trigonal Pt$_{3}$CuAl$_{6}$ (space group #156), neutral Pt$_\text{i}$ center, 40-atom simulation cell
functional: r2SCAN-L
mean density of states in a window of roughly ±0.4 eV centred on E$_{F}$: 0.188 states/eV per atom

monoclinic CoNi$_{7}$Si$_{2}$Ge$_{2}$ (space group #6)
functional: rev-vdW-DF2
mean density of states in a window of roughly ±0.4 eV centred on E$_{F}$: 0.454 states/eV per atom

Ti2Mo6CN3 (space group C2)
functional: GGA-PBEsol
mean density of states in a window of roughly ±0.4 eV centred on E$_{F}$: 0.479 states/eV per atom

rhombohedral Sc$_{4}$Ru$_{2}$GaSn (space group #166), Cd$_\text{Ga}$ center, 1 of 4 replaced
functional: r²SCAN
mean density of states in a window of roughly ±0.4 eV centred on E$_{F}$: 0.484 states/eV per atom

SrRhPF (space group P4/nmm), Sb substituting for P, 1 in 8
functional: BLYP
mean density of states in a window of roughly ±0.4 eV centred on E$_{F}$: 0.418 states/eV per atom

monoclinic TiVS$_{3}$ (space group #11)
functional: LDA
mean density of states in a window of roughly ±0.4 eV centred on E$_{F}$: 0.663 states/eV per atom

SnSiC2 (space group R3m)
functional: r²SCAN
mean density of states in a window of roughly ±0.4 eV centred on E$_{F}$: 0.073 states/eV per atom

orthorhombic Mg$_{5}$La$_{6}$Ag (space group #65), neutral V$_\text{La}$ center (14-fold site), 36-atom simulation cell
functional: r²SCAN
mean density of states in a window of roughly ±0.4 eV centred on E$_{F}$: 1.011 states/eV per atom

Hf3AlN (space group Cmcm), F substituting for N, 1 in 6
functional: GGA-PBEsol
mean density of states in a window of roughly ±0.4 eV centred on E$_{F}$: 0.524 states/eV per atom

tetragonal Sc$_{4}$Ge$_{2}$Sb (space group #122), As$_\text{Sb}$ center, 1 of 4 replaced
functional: r2SCAN+SOC
mean density of states in a window of roughly ±0.4 eV centred on E$_{F}$: 0.731 states/eV per atom

rhombohedral Ba$_{3}$BiO (space group #166), Si$_\text{Bi}$ center, 1 of 7 replaced
functional: r2SCAN+D4
mean density of states in a window of roughly ±0.4 eV centred on E$_{F}$: 0.473 states/eV per atom

tetragonal VCo$_{2}$Ga$_{3}$ (space group #123), Si$_\text{Ga}$ center (13-fold site), 1 of 12 replaced
functional: GGA-PBEsol
mean density of states in a window of roughly ±0.4 eV centred on E$_{F}$: 0.680 states/eV per atom
spin polarization around the Fermi energy: 3.20 %
total spin magnetic moment of the cell: 0.972 Bohr magnetons
maximum spin magnetic moment on a single atom: 0.156 Bohr magnetons

L10 NiPt (space group #123), Cd$_\text{Pt}$ center, doped with 25% cadmium
functional: GGA-PBEsol
remark: doubtful
mean density of states in a window of roughly ±0.4 eV centred on E$_{F}$: 1.305 states/eV per atom
spin polarization around the Fermi energy: -23.32 %
total spin magnetic moment of the cell: 2.098 Bohr magnetons
maximum spin magnetic moment on a single atom: 0.403 Bohr magnetons

orthorhombic Ta$_{12}$AgIr$_{14}$ (space group #42)
functional: BEEF-vdW
mean density of states in a window of roughly ±0.4 eV centred on E$_{F}$: 0.701 states/eV per atom

rhombohedral ScTi$_{3}$Fe$_{8}$ (space group #160)
functional: vdW-DF-C09
remark: doubtful
mean density of states in a window of roughly ±0.4 eV centred on E$_{F}$: 0.955 states/eV per atom
spin polarization around the Fermi energy: -5.51 %
maximum spin magnetic moment on a single atom: 1.817 Bohr magnetons

orthorhombic CuFe$_{2}$S$_{3}$ (space group #62), neutral H$_\text{i}$ center, 24-atom simulation cell
functional: GGA-PBEsol
remark: doubtful: the cells may be in different spin or electronic states, so their differences needn't come from the stated change
mean density of states in a window of roughly ±0.4 eV centred on E$_{F}$: 0.636 states/eV per atom